Calculated properties

Q: What does PET-OMat-S (machine-learned potential) give for Ni2Pt (Cmcm, no. 63)?
A: The formation energy is -0.1 eV/atom.

Task: estimate the HSE12 result for Al2ScSi2(0001) surface (P-3m1, no. 164) (18.5-Å-thick slab).
Answer: density of states within about 0.2 eV of the Fermi level 0.336 states/eV per atom

Task: estimate the r2SCAN+SOC result for AlGa2N2P (Imm2, no. 44).
Answer: hole mass (harmonic mean over directions) 0.436 m_e

Task: estimate the PBEsol+DMFT result for neutral antisite Ti on the Ta sublattice in CoTa2Ti2 (I4/mmm, no. 139) (25-atom simulation cell).
Answer: largest lasting moment of a d shell in the paramagnet 0.275 μB and largest instantaneous moment of a d shell 1.640 μB

Task: estimate the r²SCAN result for Co substituting for P in Mg2PN3 (Cmc21) (1 in 6).
Answer: lattice constant a 9.751 Å, lattice constant b 5.671 Å, lattice constant c 4.736 Å, mean distance from the doped site to its 4 nearest neighbours 1.756 Å and change in volume per atom 1.210 %

Q: What does RS-DDH give for neutral antisite B on the Al sublattice in AlBN2 (R3m, no. 160) (52-atom simulation cell)?
A: The computed widest gap near the Fermi level is 4.913 eV and the computed gap between filled and empty levels is 4.913 eV.

Task: estimate the SCAN+rVV10 result for a Hf-for-Ca substitution in CaCu3 (R-3m, no. 166) (1 in every 8 substituted).
Answer: density of states within about 0.4 eV of the Fermi level 0.401 states/eV per atom

Task: estimate the HSE result for Ag2AlBa(10-10) surface (P63/mmc, no. 194) (7.9-Å-thick slab).
Answer: computed band gap 0.0 eV